DFT results

Q: What does r²SCAN+SOC give for the (110) surface of RaF2 (space group Fm-3m) (9.0 Å film)?
A: The electron affinity is 0.59 eV.

Q: What does DFT-LDA give for a sheet of rhombohedral Ga2SnI6 (space group R3, no. 146) (1 ML)?
A: The electron affinity is 4.03 eV.

Task: estimate the GGA-PBEsol result for a (100) slab of orthorhombic GaAlBAs3 (space group Imm2, no. 44) (7.5 Å thick film).
Answer: electron affinity 4.48 eV

Task: estimate the AM05 result for a (11-20) slab of trigonal Cd3HgS2Te2 (space group P3m1, no. 156) (4.4 Å thick film).
Answer: electron affinity 3.21 eV

Task: estimate the HSE result for a (11-20) slab of trigonal Cd2SnS2Se (space group P3m1, no. 156) (9.9 Å thick film).
Answer: electron affinity 4.01 eV

Task: estimate the rMS-RPBEl result for a (010) film of Ba3In2Bi4 (≈7-Å-thick layer, indices in the ordered crystal's lattice basis).
Answer: electron affinity 2.91 eV

Q: What does HSE06+D3(BJ) give for a sheet of monoclinic ScSbS3 (space group P2_1/m, no. 11) (2 ML)?
A: The electron affinity is 4.52 eV.

Q: What does HSE give for the (111) surface of ceria (CeO2) (space group Fm-3m) (15.6 Å film)?
A: The electron affinity is 3.68 eV.
In the lab, CeO2 (Fm-3m) shows an electron affinity of 4 eV (from conduction band minimum versus vacuum).